| Formula | Space group | Method | Result |
|---|---|---|---|
| HfCo6Si6 | P6/mmm | r2SCAN | cell volume per atom 11.7 Å³/atom |
| KBrF4 | I4/mcm | r2SCAN | avg. Bader charge (K) 0.92 e; avg. Bader charge (Br) 1.53 e; avg. Bader charge (F) -0.61 e |